CuC2N2Se2 [P-1], on the lattice of CuC2N2S2 | HISS | net magnetic moment: 0.14 μB/atom
C6Br4O6Ru2 [C2/m], at 1 GPa | r2SCAN+D3(BJ) | lattice constant a: 10.32 Å | lattice constant b: 7.243 Å | lattice constant c: 9.099 Å | density: 3.525 g/cm³ | mean distance to the nearest neighbour: 1.537 Å | shortest distance from Ru to its first shell of neighbours: 1.875 Å
KAgAsCl6 [C2] | hybrid DFT (HSE06) | volume: 30.6 Å³/atom
ordered BaSe0.5S2.5 [C2] | DFT (PBEsol) (remark: doubtful) | static dielectric constant: 10.2
CaPbScIn [F-43m] | PET-OMAD-S (machine-learned potential) | bulk modulus: 48 GPa
Ru3Ir [P63/mmc] | MS2 | volume: 13.6 Å³/atom
ScGaAl2N4 [Pmm2], +4.5% biaxial strain in the (001) plane | PET-OMat-S (machine-learned potential) | volume: 12.2 Å³/atom
InAu2AsS4 [P1], on the lattice of InAu2AsSe4 | evGW0@r2SCAN | theoretical smallest direct gap: 2.484 eV
Cs4Ag2TaNbSe8 [F222] | DFT (PBEsol) | bulk modulus: 16 GPa
trinickel silicide (Ni3Si) [Pm-3m], +6.75% shear strain between [110] and [001] | WC | density of states within about 0.2 eV of the Fermi level: 0.546 states/eV per atom | mean Fermi velocity: 1.549 10⁵ m/s | energy relative to the unstrained cell: 23.18 meV/atom | shear stress: 10.99 GPa
TiAl3-type NbGa3 | r2SCAN+SOC | density of states within about 0.4 eV of the Fermi level: 0.160 states/eV per atom
AsSeCl [C2/m], at 1 GPa | rVV10 | lowest optical phonon at the zone centre (negative if imaginary): 64.43 cm⁻¹
Al3BP3Sb [Amm2] | hybrid DFT (HSE06) | mean electron effective mass: 0.34 m_e
pyrochlore scandium disilicate, -2% biaxial strain in the (111) plane | DFT (r2SCAN) | theoretical band gap: 4.26 eV
boron nitride (BN) [R3m] | DFT (r2SCAN) | density: 3.501 g/cm³ | mean distance to the nearest neighbour: 1.562 Å | lattice constant a: 2.549 Å | lattice constant c: 31.38 Å | mean distance from the B site to its 4 nearest neighbours: 1.564 Å; vs lab value: BN (phase not stated): density = 2.25 g/cm³ (300 K)
NaAcPb2Se3S [Immm] | DFT (PBEsol) (remark: doubtful) | mean electronic relative permittivity: 12.85 | long-wavelength refractive index (mean over directions): 3.584
Nb4Rh4SbP3 [P-43m] | hybrid DFT (HSE06) | density of states within about 0.4 eV of the Fermi level: 0.675 states/eV per atom
ScLi2Sb [P4/mmm] | DFT (PBEsol) | resistivity times mean free path, ρλ (mean over directions): 26.23 10⁻¹⁶ Ω m² | resistivity times mean free path, ρλ (in the basal plane): 20.84 10⁻¹⁶ Ω m² | resistivity times mean free path, ρλ (along c): 54.36 10⁻¹⁶ Ω m² | Poisson's ratio (Hill average): 0.175 | longitudinal speed of sound in a polycrystal: 5.033 km/s | transverse speed of sound in a polycrystal: 3.159 km/s
In4As3Sb [R3m] | rev-vdW-DF2 | lowest optical phonon at the zone centre (negative if imaginary): 27.58 cm⁻¹
Ba2SiGeSe6 [C2] | HISS | mean electron effective mass: 0.50 m_e
In2Ti2O7 [C2/m], -3% biaxial strain in the (001) plane | hybrid DFT (HSE06) | theoretical smallest direct gap: 4.904 eV | energy relative to the unstrained cell: 17.98 meV/atom | mean in-plane stress, positive in tension: -7.183 GPa
Mn3ZnS2Te2 [Pm], +3.6% shear strain between [001] and [010] | DFT (r2SCAN) (remark: doubtful: the differences between the cells may be largely numerical noise or rounding) | highest zone-centre vibration of the computed cell: 314.5 cm⁻¹
Sc2HfCu [P4/mmm] | DFT (r2SCAN) | formation energy: -0.09 eV/atom
PbGeSi3 [R3m] | mBEEF (remark: doubtful: it includes the strain energy of another functional's geometry) | formation energy: 0.26 eV/atom